DFT results

ThPo2 in P-3m1 by r²SCAN+rVV10 => conduction-band effective mass 1.00 mₑ
In(TeO3)F in P21/c by r²SCAN+rVV10 => conduction-band effective mass 1.40 mₑ
CdMgSe2 in R3m by r²SCAN+rVV10 => conduction-band effective mass 0.16 mₑ
stannite-type SnCdCu2Te4 by r²SCAN+rVV10 => conduction-band effective mass 0.18 mₑ
Ni4Ti3Sb4 in I-42m by DFT-r2SCAN => conduction-band effective mass 1.20 mₑ
CaCdBr4 in C2/m by r²SCAN+rVV10 => conduction-band effective mass 0.38 mₑ
C8H10O5 in P21 by r²SCAN+rVV10 => conduction-band effective mass 10.00 mₑ
Al7GaO12 in R-3 by DFT-r2SCAN => conduction-band effective mass 0.43 mₑ